Calculated properties

isolated slab with 8 metal-atom layers built from bulk ferroelectric Pca21 Hf0.5Zr0.5O2 in the (011) orientation, Ps along c, interleaved Hf and Zr atomic layers, double-sided H2O adsorption, 4 per side per 37 Å² cell by r²SCAN+rVV10 (remark: not checked against measurements) => mean d(M–O_3c) at the P⁺ surface 2.08 Å, mean Bader partial charge on oxygen atoms bridging 3 cations at the face toward which the polarization points -1.31 e, mean metal–OH distance for OH bonded to 1 metal atom at the positive polar face 2.11 Å, avg. Bader partial charge of OH (bound to 1 cation, positive polar surface) -0.69 e, average cation–OH bond length for 2-fold coordinated OH on the positive polar surface 2.17 Å, mean atoms-in-molecules (AIM) charge of OH shared by 2 cations on the positively poled face -0.71 e
a free-standing (110) film of 4 cation layers cut from non-polar orthorhombic (Pbcn) HfO2, indexed on a 4.9 × 5.7 × 5.2 Å cell, with 3 H2O taken up on each face per 39 Å² cell by r²SCAN+rVV10 (remark: not checked against measurements) => mean cation–O bond length for 3-coordinate O at the surface 2.09 Å, average Bader charge of surface O_3c -1.33 e, average M–OH bond length for surface OH coordinated to 1 cation 2.00 Å, average Bader charge of surface OH bonded to 1 cation -0.66 e, average M–OH bond length for surface OH coordinated to 2 cations 2.13 Å, avg. OH Bader charge (at the surface, bound to 2 cations) -0.69 e
isolated slab with 2 metal-atom layers built from bulk ferroelectric Pca21 ZrO2 in the (111) orientation, P along [001], double-sided H2O adsorption (4 per face) with 1 H⁺ removed at P+ and re-adsorbed at P−, all per 46 Å² cell by r²SCAN+rVV10 (remark: not checked against measurements) => average M–O_3c bond length on the negative polar face 2.13 Å, ⟨q_Bader⟩ of O bound to 3 cations at the P− face -1.32 e, average M–O_4c bond length on the negative polar face 2.18 Å, ⟨q_Bader⟩ of O bound to 4 cations at the P− face -1.34 e, mean metal–OH distance for OH bonded to 1 metal atom at the negative polar face 2.19 Å, mean Bader charge on OH bonded to 1 cation at the negative polar face -0.69 e
freestanding (0001)-oriented α-Ga2O3 (corundum structure, R-3c) film 6 cation layers thick, orientation given for a 5.0 × 5.0 × 13.4 Å bulk cell, each surface carrying 2 adsorbed H2O per 22 Å² by r²SCAN+rVV10 (remark: not checked against measurements) => mean cation–O bond length for 3-coordinate O at the surface 1.89 Å, average Bader charge of surface O_3c -1.30 e, average M–OH bond length for surface OH coordinated to 1 cation 1.83 Å, average Bader charge of surface OH bonded to 1 cation -0.65 e, average M–OH bond length for surface OH coordinated to 3 cations 2.03 Å, avg. OH Bader charge (at the surface, bound to 3 cations) -0.66 e
(100)-cut slab of θ-Al2O3 (C2/m) with 6 cationic layers and vacuum on both sides, 2×1 slab with H2O adsorbed on both sides, 5 per 33 Å² on each, indexed to a 11.8 × 2.9 × 5.6 Å cell by r²SCAN+rVV10 (remark: not checked against measurements; some molecules are loosely bound and turn easily; sensitive to the arrangement of H) => average bond length of 3-fold coordinated O at the surface with the lower vacuum level 1.88 Å, average Bader charge of O bonded to 3 cations at the surface with the lower vacuum level -1.65 e, mean Bader charge of H2O bound to no cations (at the face with the lower vacuum level) 0.00 e, mean bond length of H2O with 1 nearest-neighbour cation at the face of lower vacuum energy 2.07 Å, mean q_Bader of H2O bound to 1 cation (face with lower E_vac) -0.03 e
freestanding (11-20)-oriented film of wurtzite ZnO (P63mc, 10 cation layers thick), biaxial strain ε = +2%, bare surfaces by r²SCAN+rVV10 (remark: not checked against measurements) => mean cation–O bond length for 3-coordinate O at the surface 1.89 Å, average Bader charge of surface O_3c -1.21 e